A (010) slab of orthorhombic CrGa2Sb2 (Ibam, orthorhombic) (11.7 Å film) was studied in HSE06, where its calculated band gap equals 0.00 eV.
Within r2SCAN, tetragonal AlS2Sn (I4/mcm, tetragonal) is found to have an enthalpy of formation of -0.82 eV per atom.